DFT results

Task: estimate the r2SCAN+rVV10 result for Ti adatom on a free-standing 1T-HfS<sub>2</sub> monolayer with a nearest-neighbour S divacancy across the layer, one vacancy in the top and one in the bottom face (where it lands).
Answer: Bader effective charge of Ti, positive for electron loss 1.25 e, Hirshfeld spin moment of Ti 0.10 Bohr magnetons, net magnetic moment (spin) 0 Bohr magnetons, d<sub>min</sub>(Ti–S) 2.31 Å and d<sub>min</sub>(Ti–Hf) 2.99 Å

Task: estimate the scalar-relativistic r2SCAN result for an isolated system of one neutral sulfur atom and one neutral osmium atom (lowest electronic state found).
Answer: highest occupied molecular orbital energy at a separation of 0.3 Å -4.37 eV, highest occupied molecular orbital energy at a separation of 0.35 Å -4.49 eV, highest occupied molecular orbital energy at a separation of 0.4 Å -5.25 eV, highest occupied molecular orbital energy at a separation of 0.45 Å -5.30 eV, highest occupied molecular orbital energy at a separation of 0.5 Å -5.55 eV and highest occupied molecular orbital energy at a separation of 0.6 Å -5.27 eV

Task: estimate the transition-state theory on optB88-vdW//r2SCAN+rVV10 result for the reaction O-H* + Si2H6 → O-SiH2(SiH3)* + H2 on methylated amorphous SiO2 (a model of SiOCH), with 2.8 Si-CH3 and 1.4 OH per nm² (1.45 nm² cell, gas at 10 Pa) (remark: r2SCAN+rVV10 missed its lab check on sticking probabilities; one patch of a glass that a learned potential made; the slab may have a lower form).
Answer: log10 of the site-normalised net rate (s⁻¹) at 150 °C, parallel reactions not considered -11.9, log10 of the site-normalised net rate (s⁻¹) at 250 °C, parallel reactions not considered -9.5, log10 of the site-normalised net rate (s⁻¹) at 350 °C, parallel reactions not considered -7.9 and log10 of the site-normalised net rate (s⁻¹) at 450 °C, parallel reactions not considered -6.7

Task: estimate the optB88-vdW//rev-vdW-DF2 result for the dissociation step SiH<sub>3</sub>OCH(CH<sub>3</sub>)<sub>2</sub>(a) → CH<sub>3</sub>CH(CH<sub>3</sub>)O(a) + SiH<sub>3</sub>(a) on the Si-terminated C49-TiSi<sub>2</sub>(021) slab (bulk cell with a < c < b) (remark: not checked against measurements).
Answer: ΔE of reaction with adsorbates at infinite separation -1.28 eV

Q: What does HSE06 hybrid DFT give for Pca2₁ HfO<sub>2</sub> with Sc on 12.5% and Nb on 12.5% of the cation sites (stress-free, one quasi-random Hf24Sc4Nb4O64 cell) (remark: not checked against measurements)?
A: The bulk modulus (Voigt–Reuss–Hill average) is 194 GPa and the Hill average of the shear modulus, μ<sub>H</sub> is 110 GPa.

Q: What does r2SCAN molecular dynamics give for a recoil event initiated on the oxygen sublattice of Al<sub>2</sub>O<sub>3</sub> (corundum structure, bonded to 4 Al, 190-atom cell at 0 K, kicked about 3° off the line of one of its bonds, away from that neighbour, 45° from pointing at a bonded neighbour, 60° from the c axis, on a line that passes 1.0 Å from the O atom 4.5 Å ahead) (remark: not checked against measurements)?
A: The total formation energy of the relaxed defects left by a recoil of 35.7 eV is 11.67 eV.

Q: What does r2SCAN meta-GGA give for the Cl-S pair (Cl on Cu's site and S on Cu's site) in Cu (space group Fm-3m) (108-site supercell, 4.62 Å apart, on lattice sites 4.37 Å apart, sharing 2 host neighbours) (remark: this method missed its lab check on indium's pairs in Cu and Ag; the interaction reaches far, so further shells and periodic images may matter)?
A: The binding energy of the complex (positive if association is favoured) is -0.083 eV.

Q: What does rev-vdW-DF2//r2SCAN+rVV10 give for the etch step (*Si)2(*SiF)SiF + HF(g) → (*Si)(*SiF)SiF2 + *SiH (HF breaking the Si-Si back bond) on silicon (100)-(2×1) with a single fluorine on each dimer atom (1.18 nm² cell) (remark: r2SCAN+rVV10 missed its lab check on barriers)?
A: The E<sub>a</sub> from the adsorbed state is 1.48 eV, the ΔE<sub>TS</sub> (relative to the separated reactants) is 1.15 eV and the reverse reaction barrier is 1.82 eV.

Task: estimate the DD-PBE0 on HSE06 geometries result for a hafnium vacancy defect in monoclinic HfO<sub>2</sub> (charge -3, spin 1/2, about C1 symmetry, nucleus: Hf with 7 O at 2.06 to 2.22 Å, 3.17 Å from the atom with the most spin) (remark: this charge is never the stable one; the isotropic part lacks core polarization).
Answer: ¹⁷⁷Hf isotropic hyperfine parameter a<sub>iso</sub> -3.52 MHz and axial part (A∥ − A<sub>iso</sub>)/2 of the ¹⁷⁷Hf hyperfine tensor -0.12 MHz

Task: estimate the r2SCAN+rVV10 on rescaled rev-vdW-DF2 geometries result for oxygen replacing one host atom in the outermost plane of the palladium (100) surface (O relaxes off the site) (remark: the same calculation in rev-vdW-DF2 missed its lab check on pure metals).
Answer: E<sub>f</sub>(O_Pd) referenced to H<sub>2</sub>O(g) − H<sub>2</sub>(g) and solid Pd 1.48 eV and energy of the impurity at this site relative to the same kind of site 3.9 Å deep (negative means more stable here) -1.83 eV

Q: What does r2SCAN+rVV10 give for w-Al<sub>0.75</sub>Sc<sub>0.25</sub>N with 4.17% As on the anion sublattice (stress-free, one quasi-random Al36Sc12N46As2 cell, single domain) (remark: this method missed its lab check)?
A: The d33 is 11.1 pm/V, the d31 is -4.2 pm/V, the d15 is -2.6 pm/V and the d<sub>33</sub>,f of a substrate-clamped film along the c axis is 7.42 pm/V.

Task: estimate the LAK on r2SCAN geometries result for a Ga atom (bonded to 4 O; 2.75 Å from the defect) at interstitial H (charge -1; as a hydroxyl; nearest metals Ga at 2.4 Å, In at 2.6 Å, Ga at 2.7 Å, Zn at 2.8 Å and In at 3.3 Å) in a-InGaZnO<sub>4</sub> (remark: such values missed their lab check; a learned potential made the glass; it may ionize in a larger cell; metals trap two of the electrons, and in HSE06 such forms are almost never as stable as charge +1).
Answer: C_Q(⁷¹Ga) -16.3 MHz

Q: What does rev-vdW-DF2 give for ring-C6 adsorbed on Rh(111) (ring-C6: a ring of bare carbon atoms) (remark: this method missed its lab check)?
A: The E<sub>f</sub> (vs. CH<sub>4</sub>(g), H<sub>2</sub>(g)) is 10.35 eV.

Task: estimate the rev-vdW-DF2 result for the reaction SiH3N(CH3)2* → SiH2N(CH3)2* + H* on Si-terminated NiSi2(111).
Answer: length of the breaking Si-H bond in the transition state 1.58 Å, absolute value of the transition-state imaginary frequency, frozen slab 63 cm^-1, net adsorbate charge at the transition state from Bader analysis -0.30 e and ZPE(TS) − ZPE(reactant state) -0.05 eV

Task: estimate the rev-vdW-DF2 result for solid Sn(S2CNEt2)2(Me)2 (molecular crystal, space group C2/c, 6 formula units per primitive cell) (remark: this method missed its lab check on differences between like compounds; this functional's sublimation energies depend on the pseudopotentials).
Answer: electronic energy change on sublimation (no vibrational terms) 150.3 kJ/mol, latent heat of sublimation at 298 K 146.7 kJ/mol, E<sub>coh</sub> (relative to isolated molecules at the in-crystal geometry) 165.3 kJ/mol and energy change on relaxing an isolated molecule from its crystal geometry -15.0 kJ/mol

Q: What does r2SCAN meta-GGA give for a Zn atom (bonded to 4 O; 3.39 Å from the defect) at an O vacancy (charge 0; the missing O was bonded to 4 In; nearest metals In at 2.0 Å, In at 2.0 Å, In at 2.5 Å, In at 3.0 Å and Zn at 3.4 Å) in amorphous InGaZnO_x (In/Ga/Zn molar ratio 10/1/1) (remark: not checked against measurements; a learned potential made the glass; it may ionize in a larger cell; with the core hole its sign may differ)?
A: The Zn 1s BE shift (initial state only) vs. mean Zn BE of the defect-free film is 0.30 eV and the initial-state chemical shift of the Zn 1s XPS binding energy from the same atom's defect-free value is 0.02 eV.

Task: estimate the HSE06 on r2SCAN+rVV10 geometries result for brookite TiO2 with 1 Al for Ti and 1 Ta for Ti in 8 formula units (lowest arrangement found, stress-free) (remark: the same calculation in r2SCAN+rVV10 missed its lab check; these methods wrongly put other TiO2 phases below rutile; the brookite cell's phonons weren't tested).
Answer: energy difference ΔE relative to the rutile structure -38.2 meV per formula unit

Task: estimate the B3LYP-D4/C-PCM result for the reaction of HF with WO<sub>2</sub>(OH)–OWO<sub>2</sub>OH (model compound for WO<sub>3</sub>) that cleaves the W–O linkage in aqueous solution (3 further explicit waters, etchant at 1 mol/L, a path on which the metal first binds the new group) (remark: this method missed its lab check; the metal has fewer neighbors than in many solids, so may react far more easily than its film; the metal may hold too few waters; ωB97M-V's barriers on metals are below measured ones; forms with a further bridge, which can be much lower, were left out).
Answer: Gibbs free energy increase at 25 °C between the two points that define the ωB97M-V barrier 49.2 kJ/mol

Q: What does harmonic transition-state theory on RPBE//rev-vdW-DF2 give for the decomposition of adsorbed CH<sub>3</sub>CHC to adsorbed CH<sub>2</sub>CHC and adsorbed H on the nitrogen-terminated (10-11) face of ε-TaN?
A: The log10(k<sub>1</sub>/s⁻¹), forward step, T = 200 °C is 3.7, the log10(k<sub>1</sub>/s⁻¹), forward step, T = 300 °C is 5.1, the log10(k<sub>1</sub>/s⁻¹), forward step, T = 400 °C is 6.2 and the log10 of the site-normalized backward rate constant in s⁻¹ at unit coverages, 300 °C is 2.4.

Task: estimate the binary-encounter-Bethe (BEB) theory on Hartree-Fock orbitals with an ωB97M-V threshold result for gaseous SiHFClI (name: chlorofluoroiodosilane) (remark: not checked against measurements).
Answer: electron-impact TICS at 100 eV 11.1 Å², electron-impact TICS at 200 eV 8.55 Å², electron-impact TICS at 500 eV 4.93 Å² and electron-impact TICS at 1000 eV 2.97 Å²

Q: What does B2GP-PLYP-D3(BJ)//ωB97X-D3(BJ) give for the gas-phase dissociative ionization e⁻ + GaH3(thf) → GaH2(thf) + H⁺ + 2 e⁻ (thf: tetrahydrofuran) (remark: not checked against measurements)?
A: The thermodynamic energy threshold E<sub>thr</sub> at 0 K is 17.06 eV.

Q: What does r2SCAN+rVV10 give for anatase TiO2 with 2 Zn for Ti and 2 O vacancies in 8 formula units (lowest arrangement found, stress-free, space group P21) (remark: not checked against measurements; the anatase cell is probably only metastable; the anatase cell is partly reconstructed)?
A: The effective number of nearest neighbors around Zn is 4.5, the maximum displacement d<sub>max</sub> of Zn from its ideal site is 1.24 Å and the maximum displacement d<sub>max</sub> of O from its ideal site is 1.26 Å.

Task: estimate the a collision-limit estimate on PBE0-D3(BJ) result for the gas-phase reaction WCl5Br → WCl5 + Br (remark: not checked against measurements; spin-orbit coupling is treated only roughly).
Answer: upper limit of log10 k∞ (k∞ in s⁻¹) at 200 °C 0.8, upper limit of log10 k∞ (k∞ in s⁻¹) at 300 °C 3.6 and upper limit of log10 k∞ (k∞ in s⁻¹) at 400 °C 5.5

Task: estimate the r2SCAN+rVV10 result for one Ne atom in Si<sub>44</sub>N<sub>62</sub>H<sub>26</sub> model of a-SiN:H with 20% hydrogen content (at one cell's bottleneck, in a ring of 9 Si and 9 N atoms, centred 1.67 Å from the nearest atom of the undisturbed glass, closest contact Ne to H 2.04 Å) (remark: the glass is a bond-switching model).
Answer: diffusion jump length λ 4.5 Å, largest shift in position of a glass atom from before to after the hop 0.2 Å, single-jump E<sub>a</sub> from the less stable side (coarser settings) 0.36 eV and barrier height of that single hop above the lower of its two minima, at coarser numerical settings 0.63 eV

Task: estimate the transition-state theory on rev-vdW-DF2//r2SCAN+rVV10 (no better than guessing on published processes) result for the initial uptake of MoCl5 after the inhibitor 3-hexyne (100 Pa; a full layer wherever it stays) on bare Pt(111) vs. a-SiO<sub>2</sub> (4.1 OH/nm²) (precursor at 10 Pa) (remark: this method missed its lab check on sticking probabilities; first steps on ideal surfaces, not a film's selectivity; one patch of a glass that a learned potential made; the limits are for a further step that takes 1 s or no time; the slab has a lower form; this approach missed its lab check on selectivity; uptake on Pt(111) is rough; uptake on SiO2 may be too low).
Answer: lower limit of log_10[R<sub>uptake</sub>(Pt(111))/R<sub>uptake</sub>(SiO<sub>2</sub>)] at 250 °C -22.5, lower limit of log_10[R<sub>uptake</sub>(Pt(111))/R<sub>uptake</sub>(SiO<sub>2</sub>)] at 400 °C -20.4, lower limit of log_10[R<sub>uptake</sub>(Pt(111))/R<sub>uptake</sub>(SiO<sub>2</sub>)] at 550 °C -19.1, upper limit of log10 of the uptake rate on Pt(111) over that on SiO<sub>2</sub> at 250 °C -13.2, upper limit of log10 of the uptake rate on Pt(111) over that on SiO<sub>2</sub> at 400 °C -10.4 and upper limit of log10 of the uptake rate on Pt(111) over that on SiO<sub>2</sub> at 550 °C -8.6

Task: estimate the LAK on r2SCAN geometries result for 3C-SiC (F-43m) containing 1.5×10²¹ cm⁻³ of substitutional Sb_C (3.12% of the C sublattice) (periodic array of neutral dopants, at the undoped r2SCAN lattice, no spin-orbit coupling) (remark: not checked against measurements).
Answer: height of the Fermi level above the conduction band bottom in the undoped crystal with the same free-electron density and a uniform neutralising background 0.631 eV

Task: estimate the PBEsol ΔSCF on r2SCAN+rVV10 geometries result for a C atom (in C14H16Ru; bonded to H, 2 C and Ru; one of 5 alike) of reacted Ru(EtCp)2 (split into C14H16Ru (on Ru) and 2 × H (on Ru)) on bare Ru(0001) surface (coverage 0.99 per nm²) (remark: its lab check passed, but had no case like this; other products may be lower).
Answer: C 1s BE (vs. E<sub>F</sub>, one-point calibration to experiment) 284.41 eV

Q: What does rev-vdW-DF2 give for dissociation of adsorbed SiI<sub>2</sub> into SiI* and I* on Si-terminated t-WSi<sub>2</sub>(112) (tetragonal) (remark: this method missed its lab check; the saddle is mainly another motion than the bond's breaking)?
A: The transition-state energy relative to the gas-phase reactant is -2.42 eV.

Task: estimate the ωB97M-V//ωB97X-D3(BJ) result for the gas-phase dissociation SnH3(NiPr2)⁻ → SnH3 + NiPr2⁻ (remark: not checked against measurements; the ion is at best metastable).
Answer: reaction energy for dissociation at 0 K 1.48 eV

Task: estimate the optB88-vdW//rev-vdW-DF2 result for the reaction BCl3* → BCl2* + Cl* on Co(0001) (remark: the same calculation in rev-vdW-DF2 missed its lab check).
Answer: activation barrier relative to the adsorbed reactant 0.05 eV and transition-state energy relative to the gas-phase reactant -1.17 eV

Q: What does r2SCAN-D4//ωB97X-D3(BJ) give for the gas-phase dissociative electron attachment e⁻ + SeF6 → SeF5 + F⁻ (remark: not checked against measurements)?
A: The thermodynamic energy threshold E<sub>thr</sub> at 0 K is 0.27 eV.

Q: What does r2SCAN meta-GGA give for hydrogen interstitial (H_i) in a-In-Ga-Zn-O with In:Ga:Zn = 1:4:1 (174-atom sample no. 8, Fermi level at the conduction band minimum, against ½H2) (remark: a learned potential made the glass; not checked against measurements; includes a lasting rearrangement of the glass)?
A: The formation energy of a hydroxyl with two nearby trapped electrons at the most stable site in charge state -1 is 0.13 eV.